## rhombohedral GeTe, Ni incorporated on the Ge sublattice (Ni<sub>Ge</sub>)
r2SCAN+rVV10 results
nearest-neighbour Ni–Te distance, charge state 0: 2.66 angstrom
nickel displacement from the lattice site in the 0 charge state: 0.04 angstrom
nearest-neighbour Ni–Ge distance, charge state -2: 2.40 angstrom
nickel displacement from the lattice site in the -2 charge state: 2.75 angstrom